Computed values

crystal  symmetry  functional  remark  mixing energy relative to PbTe and PbSe in the Fm-3m structure [meV/atom]
Pb2TeSe  P4/mmm  WC  doubtful: it includes the strain energy of another functional's geometry  36.10
Pb4TeSe3  #221  DFT (LDA)  -  27.75